crystal; space group; theory; DOS effective mass md* of the conduction band [m0]; electron effective density of states (Nc) at 300 K [cm⁻³]; energy of the next same-spin conduction band above the lowest conduction band [eV]; energy distance to the bottom of the conduction band of opposite spin [eV]; hole mass [m0]; density of states effective mass of holes [m0]
Cl8Rb2V3; #12; r2SCAN+U+rVV10; 8.9; 6.7e+20; 0.04; 0.00; 20; 11